Computed values

DFT-r2SCAN gives molybdenum phosphide(10-11) surface (space group P-6m2) (WC-type, 16.8 Å thick slab, relaxed (1×1) surface cell, cleaved between atomic layers 1.75 Å apart, one face Mo-terminated and the other P-terminated) (remark: r2SCAN probably overstates the clean faces' magnetism) a work function (on the side cut with Mo outermost) of 5.2 eV and a work function (on the side cut with P outermost) of 4.9 eV. RPBE on rescaled PBEsol geometries gives the (7 7 -1) facet of iridium (space group Fm-3m) (off-cut from (110), not reconstructed) (remark: not checked against measurements) a work function of 4.8 eV. RPBE on rescaled PBEsol geometries gives the (3 -1 1) facet of platinum (space group Fm-3m) (off-cut from (100), not reconstructed) (remark: not checked against measurements) a work function of 5.4 eV.